First-principles data

crystal & space group & case & functional & result \\
\hline
AuTlSe$_{2}$ & I$\bar{4}$m2 & - & r2SCAN & density of states within about 0.2 eV of the Fermi energy 0.732 states/eV per atom; average Fermi velocity 3.958 10⁵ m/s \\
Zr2Au & I4/mmm & (100) surface, 8.3 Å film & LDA & density of states within about 0.2 eV of the Fermi energy 1.071 states/eV per atom \\
TiMoN(100) slab & Imma & t$_{film}$ = 6.2 Å & r2SCAN & density of states within about 0.2 eV of the Fermi energy 0.666 states/eV per atom \\
MoSi2-type Au$_{2}$Al(110) slab & - & t$_{film}$ = 7.0 Å & LDA & density of states within about 0.2 eV of the Fermi energy 0.323 states/eV per atom \\
YHg(110) slab & Pm$\bar{3}$m & t$_{film}$ = 7.8 Å & PBEsol & density of states within about 0.2 eV of the Fermi energy 1.075 states/eV per atom \\
Mg$_{2}$Ag$_{5}$ & C2/m & - & PBE & density of states within about 0.2 eV of the Fermi energy 0.268 states/eV per atom \\
TiNbO$_{4}$(100) slab & Cmmm & t$_{film}$ = 6.6 Å & r2SCAN & density of states within about 0.2 eV of the Fermi energy 0.407 states/eV per atom \\
NiCuAl(11$\bar{2}$0) slab & P3m1 & t$_{film}$ = 5.3 Å & PBEsol & density of states within about 0.2 eV of the Fermi energy 0.593 states/eV per atom \\
RuNiAl$_{2}$(110) slab & P4/mmm & t$_{film}$ = 10.5 Å & LDA (VWN) & density of states within about 0.2 eV of the Fermi energy 0.555 states/eV per atom \\
Al$_{2}$InGaTe$_{3}$Se(010) slab & Immm & t$_{film}$ = 14.6 Å & LDA & density of states within about 0.2 eV of the Fermi energy 0.449 states/eV per atom \\
ε-TaN(10$\bar{1}$0) slab & P$\bar{6}$2m & t$_{film}$ = 6.0 Å & PBE & density of states within about 0.2 eV of the Fermi energy 0.560 states/eV per atom \\
BaZrFe$_{4}$P$_{4}$ & C2/m & - & PBE & density of states within about 0.2 eV of the Fermi energy 0.624 states/eV per atom \\